rVV10 predicts that trigonal Ta2Sn2S7Se (P3m1) (uniaxial strain ε = -0.75% along [11-20]) has a density of states within about 0.4 eV of the Fermi level of 0.344 states/eV per atom, an energy relative to the unstrained cell of 0.425 meV/atom and a uniaxial stress, positive in tension of -0.884 GPa.
r2SCAN predicts that monoclinic Ti6Al2InN3 (C2/m) has a density of states within about 0.4 eV of the Fermi level of 0.488 states/eV per atom, a highest zone-centre vibration of the computed cell of 614.9 cm⁻¹ and an energy of mixing from Ti2InN and Ti2AlN in the R-3m structure of 4.738 meV/atom.
HSE06 gives Au2InSn7 (P1) a density of states within about 0.4 eV of the Fermi level of 0.344 states/eV per atom.
optPBE-vdW predicts that orthorhombic Mo2IrNi (Pmmm) has a density of states within about 0.4 eV of the Fermi level of 0.818 states/eV per atom.
MS2 predicts that tetragonal W2C (I4/mcm) has a density of states within about 0.4 eV of the Fermi level of 0.505 states/eV per atom.
PBEsol predicts that monoclinic Y2ScPt6Pd3 (C2/m) (+1.5% biaxial strain parallel to (010)) has a density of states within about 0.4 eV of the Fermi level of 0.691 states/eV per atom, an energy relative to the unstrained cell of 7.454 meV/atom and a mean in-plane stress, positive in tension of 4.773 GPa.
r2SCAN predicts that Ga5AlN4As2 (P3m1) has a density of states within about 0.4 eV of the Fermi level of 0.090 states/eV per atom.
HSE06 gives orthorhombic Ti3MoSi2 (Fmm2) a density of states within about 0.4 eV of the Fermi level of 0.551 states/eV per atom, a shear modulus (Hill average) of 126.4 GPa, a Young's modulus (Hill average) of 308.0 GPa, a highest zone-centre vibration of the computed cell of 471.1 cm⁻¹, an energy of mixing from Ti2Si and Mo2Si in the I4/mcm structure of -48.64 meV/atom and a Poisson's ratio (Hill average) of 0.218.
LDA gives tetragonal V3Cu2 (I4/mmm) a density of states within about 0.4 eV of the Fermi level of 0.779 states/eV per atom.
HISS predicts that ScAgIn (Pm) has a density of states within about 0.4 eV of the Fermi level of 0.506 states/eV per atom.
HSE12s gives tetragonal Zr8SnGe3 (I4mm) a density of states within about 0.4 eV of the Fermi level of 0.625 states/eV per atom and an energy of mixing from Zr2Ge and Zr2Sn in the P4/nmm structure of 17.97 meV/atom.
r2SCAN+SOC predicts that Rh4IrPtCu6 (Cm) has a density of states within about 0.4 eV of the Fermi level of 1.020 states/eV per atom.
HSE06 gives tetragonal Zr2NiAl8 (P4/mmm) a density of states within about 0.4 eV of the Fermi level of 0.310 states/eV per atom, a shear modulus (Hill average) of 68.98 GPa, a Young's modulus (Hill average) of 172.1 GPa, an elastic constant C11 of 223.3 GPa, an elastic constant C12 of 44.40 GPa and an elastic constant C13 of 72.80 GPa.
LDA gives trigonal In2Al4N5P (P3m1) a density of states within about 0.4 eV of the Fermi level of 0.058 states/eV per atom.
PBEsol predicts that orthorhombic Ti2Ge (Fmmm) has a density of states within about 0.4 eV of the Fermi level of 0.903 states/eV per atom and a highest zone-centre vibration of the computed cell of 354.6 cm⁻¹.
GFN1-xTB (tight binding) gives monoclinic Nb3WS8 (C2/m) a density of states within about 0.4 eV of the Fermi level of 0.818 states/eV per atom.